First-principles data

Sn2GeO6 (#136); DD-r²SCANH with spin-orbit coupling; calculated band gap 4.07 eV
ThVN3 (#161); r²SCAN; calculated band gap 1.38 eV
La4O4TeSe (Cmmm); r²SCAN+rVV10; calculated band gap 2.67 eV
SrPbSeS (P4/mmm); r²SCAN+rVV10; calculated band gap 1.07 eV